DFT results

[GGA-PBE] ZrSn2S6, sheet, -1% biaxial strain in its plane: E_strained − E_unstrained = 2.349 meV per atom, average in-plane stress (tensile positive) = -0.859 N/m